Calculated properties

formula & symmetry & system & theory & remark & result \\
\hline
Ni3Fe4 & R3m & (11-20) surface, 4.9 Å thin film & EAM (force field) & - & E_surf 1.82 J/m2 \\
ReMoTaSe6 & - & As at the Se position (next to 1 Mo and 2 Re) in a sheet, on 1 of 18 sublattice sites & DFT-r2SCAN & doubtful & ionisation energy 5.48 eV \\
ZnCaSrPAs & Cmc2_1 & Cd at the Zn position, on 1 of 6 sublattice sites & optB88-vdW & doubtful: it includes the strain energy of another functional's geometry & energy of substitution 0.32 eV \\
CuPt2 & I4/mmm & (001) surface, 16.7 Å thin film & LDA+SOC & - & E_surf 2.44 J/m2 \\
Ga5Al3P5As3 & P1 & Zn substituting for Al (next to 1 As, 1 Ga and 2 P), 1 in 6 & PBEsol+D3(BJ) & doubtful: it includes the strain energy of another functional's geometry & energy of substitution 0.77 eV \\
NiPt2W & I4/mmm & (100) surface, 3.8 Å thin film & DFT (LDA) & - & workfunction 5.39 eV \\
potassium nitrite & P2_1/c & (001) surface, 16.8 Å thin film & DFT (LDA) & doubtful: it includes the strain energy of another functional's geometry & E_surf 0.18 J/m2 \\
Zn2IrY3Mg3 & P-62m & - & DFT-PBEsol & - & lowest optical phonon frequency at Γ (imaginary shown as negative) 83.10 cm⁻¹ \\
LaRhGe & - & (11-20) film, about 8 Å thick (on the ordered crystal's own axes), with Pb for the outermost Ge & DFT-PBEsol & - & workfunction 3.95 eV \\
Ga3In2ScN6 & P3m1 & - & DFT-PBEsol & - & bulk modulus 156 GPa \\
Pd5Se4 & P2_1/c & S at the Se position (site 1 of 2), on 1 of 16 sublattice sites & DFT-r2SCAN & - & unit cell dimension a 6.660 Å; b-axis lattice constant 4.625 Å; c lattice constant 11.18 Å; average distance from the impurity site to the 4 nearest atoms 2.401 Å; volume change per atom -0.706 % \\
SnTiBa2S6 & P4mm & - & DFT-HSE06 & - & computed band gap Eg 0.62 eV \\
Mg2GeSi2O8 & C2/m & - & DFT-PBEsol & - & heat of formation -2.54 eV/atom \\
Cs2PtF6 & P-3m1 & (11-20) surface, 9.3 Å film & HSEsol & - & computed band gap Eg 4.37 eV \\
CuYBaTe3 & Cmcm & As at the Te position (6-fold site), on 1 of 18 sublattice sites & DFT-HSE06 & - & computed largest Eg near the Fermi energy 1.150 eV; computed E_gap (HOMO-LUMO) 0.000 eV \\
CaAuZn3 & I4mm & - & DFT-r2SCAN & - & unit cell dimension a 4.139 Å; c lattice constant 11.23 Å; density 7.478 g cm⁻³; ⟨dNN⟩ 2.659 Å; minimum distance between any two atoms 2.529 Å \\
Sc2InN3 & P4/nmm & (001) surface, 13.6 Å film & vdW-DF2 & doubtful: it includes the strain energy of another functional's geometry & E_surf 0.42 J/m2 \\
NbS2 & R-3m & sheet, 4 layers & r2SCAN+D3(BJ) & - & workfunction 5.42 eV \\
GaSeF & Pnnm & sheet, thickness of 2 layers & r2SCAN+D3(BJ) & - & conduction band minimum below the vacuum level 4.54 eV \\
Hf3TiIr2Al16 & I4mm & - & PET-OMat-S (machine-learned potential) & - & isotropic shear modulus μ (Hill approximation) 63.80 GPa; Hill Young's modulus EH 161.4 GPa; ω_max(Γ) of the simulation cell 430.7 cm⁻¹; alloy formation enthalpy from the P4/mmm parent compounds Hf2IrAl8 and Ti2IrAl8 0.534 meV/atom; Poisson's ratio (Hill) 0.265; polycrystalline longitudinal sound velocity 5.657 km/s \\
wurtzite-stannite Cu2MgSiS4 & - & Ti at the Cu position, on 1 of 8 sublattice sites & r2SCAN+rVV10 & - & net spin magnetisation per cell 3 Bohr magnetons; largest local magnetic moment (spin contribution) 1.726 Bohr magnetons \\
Al9Ni2Co4 & R3 & - & rMS-RPBEl & - & density of states within about 0.4 eV of the Fermi energy 0.616 states/eV per atom \\
pyrite-type plumbic oxide & - & Co at the Pb position, on 1 of 8 sublattice sites & DFT-PBEsol & doubtful & energy of substitution 1.37 eV \\
MoMg3N4 & Pmn2_1 & S at the N position (site 3 of 3), on 1 of 16 sublattice sites & DFT-r2SCAN & - & net spin magnetisation per cell 0.999 Bohr magnetons; largest local magnetic moment (spin contribution) 0.672 Bohr magnetons \\